First-principles data

Q: What does LDA give for niobium monocarbide (space group P6_3/mmc) (remark: doubtful: it includes the strain energy of another functional's geometry)?
A: The ΔEf is -0.61 eV atom⁻¹.
As measured, NbC (cubic, Fm-3m) has a formation enthalpy of -138.1 kJ/mol (298 K).

Q: What does B3PW91 give for stannane (space group I-43m)?
A: The calculated band gap Eg is 7.71 eV.

Q: What does GGA-PBEsol give for cadmium germanium phosphide (space group P-4m2)?
A: The ΔEf is -0.02 eV atom⁻¹.
In the lab, CdGeP2 (I-42d) shows a formation enthalpy of -97.2 kJ/mol.

Q: What does r²SCAN give for PdCo7Ge4 (space group P-3m1) (remark: doubtful: it includes the strain energy of another functional's geometry)?
A: The ΔEf is 0.03 eV atom⁻¹.

Task: estimate the HSE12s result for Fe2Co7Pt3 (space group Cm).
Answer: net magnetization 1.82 μB/atom

Q: What does GGA-PBEsol give for Ti2TaMoC3 (space group P-1) (biaxially strained by +0.5% in the (010) plane)?
A: The volume is 11.6 Å³/atom.

Q: What does PET-OMat-S (machine-learned potential) give for V6Ru7 (space group R-3m) (uniaxial strain ∥ [0001]: -1.5%)?
A: The volume is 13.6 Å³/atom.

Q: What does GGA-PBEsol give for ordered Cd0.75Hg0.25Se0.25S0.75 (space group Imm2)?
A: The conduction-band effective mass is 0.05 mₑ.

Task: estimate the LDA result for InGaPAs (space group Cm) (+3% uniaxial strain along [001], other dimensions held).
Answer: E_strain 7.842 meV/atom and uniaxial stress (+ tensile, − compressive) 3.468 GPa

Q: What does MS2 give for BaPb3 (space group R-3m) (-0.8% biaxial strain in the (0001) plane)?
A: The density of states within about 0.4 eV of the Fermi energy is 0.489 states/eV per atom.

Task: estimate the r²SCAN result for Hf5Ga3 (space group P6_3/mcm).
Answer: density of states within about 0.4 eV of the Fermi energy 0.633 states/eV per atom

Q: What does PET-OMat-S (machine-learned potential) give for ordered Hf0.2Zr0.8Zn (space group P4/mmm) (uniaxial strain ∥ [100]: +0.8%)?
A: The volume is 18.5 Å³/atom.